DFT results

TaAuAg [P4/nmm, #129], (1 1 0) surface, d<sub>slab</sub> = 8.1 Å
functional: HISS
density of states within about 0.2 eV of the Fermi level: 0.484 states/eV per atom

NiPS [Pca21], (100) surface, 10.9 Å film
functional: DFT-PBEsol
density of states within about 0.2 eV of the Fermi level: 0.452 states/eV per atom

TiPd5Cu2 [I4/mmm], (100) surface, 7.9 Å film
functional: DFT (r2SCAN)
density of states within about 0.2 eV of the Fermi level: 0.304 states/eV per atom

MoCo<sub>8</sub> [I4/mmm, #139]
functional: DFT-PBEsol
density of states within about 0.2 eV of the Fermi level: 1.255 states/eV per atom
spin polarisation near the Fermi level: -52.68 %
largest spin moment on one atom: 1.287 μB

ZrCuSn [P6<sub>3</sub>mc, #186]
functional: HISS
density of states within about 0.2 eV of the Fermi level: 0.310 states/eV per atom

TiNb<sub>2</sub>Ru<sub>6</sub>Al<sub>3</sub> [Immm, #71], (0 0 1) surface, d<sub>slab</sub> = 6.5 Å
functional: HSE12s
remark: doubtful
density of states within about 0.2 eV of the Fermi level: 0.428 states/eV per atom

Mg6Ir2Rh, (0001) film, about 8 Å thick (on the ordered crystal's own axes), with In for the outermost Mg
functional: BLYP
density of states within about 0.2 eV of the Fermi level: 0.295 states/eV per atom

Ti3MoRh2 [P4/mmm]
functional: HSE12s
density of states within about 0.2 eV of the Fermi level: 0.473 states/eV per atom

Sc<sub>3</sub>SiTe<sub>2</sub> [C2/m, #12], (0 1 0) surface, d<sub>slab</sub> = 18.0 Å
functional: DFT (LDA)
density of states within about 0.2 eV of the Fermi level: 0.471 states/eV per atom

La<sub>2</sub>RhAs<sub>2</sub> [P6<sub>3</sub>/mmc, #194], (11-20) surface, d<sub>slab</sub> = 4.2 Å
functional: DFT-PBEsol
density of states within about 0.2 eV of the Fermi level: 0.796 states/eV per atom

Mg<sub>5</sub>Pd<sub>4</sub>Sn [P4/mmm, #123], (1 1 0) surface, d<sub>slab</sub> = 8.8 Å
functional: hybrid DFT (HSE06)
density of states within about 0.2 eV of the Fermi level: 0.291 states/eV per atom

CaIn<sub>2</sub>Ga<sub>2</sub> [I4/mmm, #139]
functional: DFT-PBEsol
density of states within about 0.2 eV of the Fermi level: 0.286 states/eV per atom

Fe2C [Pbcm], (010) surface, 4.9 Å film
functional: hybrid DFT (HSE06)
density of states within about 0.2 eV of the Fermi level: 0.213 states/eV per atom
spin polarisation near the Fermi level: -18.60 %
largest spin moment on one atom: 3.127 μB

Y3Pd2Sn3 [P-62m], (10-10) surface, 19.6 Å film
functional: DFT-PBEsol
remark: doubtful
density of states within about 0.2 eV of the Fermi level: 0.597 states/eV per atom

CuZnBi [F-43m, #216]
functional: DFT (r2SCAN)
density of states within about 0.2 eV of the Fermi level: 0.305 states/eV per atom
mean Fermi velocity: 10.66 10⁵ m/s

Ta<sub>4</sub>NbC<sub>5</sub>, (001)-oriented slab, roughly 9 Å in thickness, outermost Ta sites occupied by V
functional: DFT (r2SCAN)
density of states within about 0.2 eV of the Fermi level: 0.534 states/eV per atom

NiZnAs [P4/nmm, #129], (0 0 1) surface, d<sub>slab</sub> = 5.5 Å
functional: DFT-PBEsol
density of states within about 0.2 eV of the Fermi level: 0.782 states/eV per atom

UIr2Ge2 [P4/nmm], (100) surface, 4.1 Å film
functional: DFT (LDA)
remark: not the ground state
density of states within about 0.2 eV of the Fermi level: 1.602 states/eV per atom
spin polarisation near the Fermi level: 62.50 %

Cr<sub>4</sub>AlTe<sub>8</sub> [F-43m, #216], (0 0 1) surface, d<sub>slab</sub> = 16.6 Å
functional: DFT (r2SCAN)
density of states within about 0.2 eV of the Fermi level: 0.241 states/eV per atom
spin polarisation near the Fermi level: 63.84 %
largest spin moment on one atom: 3.257 μB

Ir<sub>4</sub>Al [I4/m, #87], (1 1 0) surface, d<sub>slab</sub> = 8.5 Å
functional: optPBE-vdW
density of states within about 0.2 eV of the Fermi level: 0.788 states/eV per atom

YCoSb2 [P4/nmm], (101) surface, 7.8 Å film
functional: optB88-vdW
density of states within about 0.2 eV of the Fermi level: 0.673 states/eV per atom
spin polarisation near the Fermi level: -2.45 %
largest spin moment on one atom: 0.680 μB

Mg<sub>5</sub>Ga<sub>2</sub> [C2/c, #15], (0 0 1) surface, d<sub>slab</sub> = 6.8 Å
functional: DFT (LDA)
density of states within about 0.2 eV of the Fermi level: 0.363 states/eV per atom

CaMg5La2 [I4/mmm], (100) surface, 12.4 Å film
functional: r2SCAN+SOC
density of states within about 0.2 eV of the Fermi level: 0.895 states/eV per atom

CrPdAs [P-62m, #189], (10-10) surface, d<sub>slab</sub> = 16.8 Å
functional: DFT-PBEsol
density of states within about 0.2 eV of the Fermi level: 0.505 states/eV per atom
spin polarisation near the Fermi level: 23.64 %
largest spin moment on one atom: 3.381 μB